DFT results

When the point defect B_i⁰ in WCr3 (No. 123) (32-atom cell) is calculated with r²SCAN (remark: doubtful), the maximum displacement of a host atom from its unrelaxed position is 0.392 Å. We ran r²SCAN on the point defect O_i⁰ in TaMo (No. 129) (32-atom cell) and found that its maximum displacement of a host atom from its unrelaxed position is 0.147 Å. When the point defect Pd_i⁰ in Pd3Bi2S2 (No. 199) (28-atom cell) is calculated with r²SCAN, the maximum displacement of a host atom from its unrelaxed position is 0.343 Å. When the point defect V_O⁰ (5-fold site) in LaCuO3 (No. 74) (40-atom cell) is calculated with r²SCAN, the maximum displacement of a host atom from its unrelaxed position is 0.151 Å. We ran r²SCAN on the point defect N_i⁰ in BaBe2N2 (No. 140) (30-atom cell) and found that its maximum displacement of a host atom from its unrelaxed position is 0.680 Å. We ran r²SCAN on a neutral H interstitial in PbBPO5 (P3121) (24-atom cell) and found that its maximum displacement of a host atom from its unrelaxed position is 0.527 Å. When the point defect Ar_i⁰ in CaPt3B (No. 162) (30-atom cell) is calculated with r²SCAN, the maximum displacement of a host atom from its unrelaxed position is 2.130 Å. When the point defect C_i⁰ in Mo12PtSi3 (No. 47) (32-atom cell) is calculated with r²SCAN, the maximum displacement of a host atom from its unrelaxed position is 0.379 Å. We ran r²SCAN on the point defect V_Sr⁰ in Sr2Ir2O7 (No. 227) (44-atom cell) and found that its maximum displacement of a host atom from its unrelaxed position is 0.287 Å. We ran r²SCAN on the point defect Ge_Ni⁰ in PdNiGe (No. 129) (24-atom cell) and found that its maximum displacement of a host atom from its unrelaxed position is 0.280 Å. We ran r²SCAN on a neutral O interstitial in V5RuGa2 (P-4m2) (32-atom cell) and found that its maximum displacement of a host atom from its unrelaxed position is 0.204 Å. When a neutral B interstitial in Mg2ScZn9 (C2/m) (36-atom cell) is calculated with r²SCAN, the maximum displacement of a host atom from its unrelaxed position is 0.544 Å. We ran r²SCAN on the point defect H_i⁰ in Ba3Au (No. 63) (24-atom cell) and found that its maximum displacement of a host atom from its unrelaxed position is 0.543 Å. We ran r²SCAN on the point defect N_i⁰ in Ba3LaO4 (No. 12) (32-atom cell) and found that its maximum displacement of a host atom from its unrelaxed position is 2.240 Å. We ran HSE06 on a neutral Al interstitial in Y4Al4O11 (Pm) (38-atom cell) and found that its maximum displacement of a host atom from its unrelaxed position is 0.343 Å. When the point defect Y_Te⁰ in YAsTe (No. 129) (48-atom cell) is calculated with r²SCAN, the maximum displacement of a host atom from its unrelaxed position is 0.683 Å.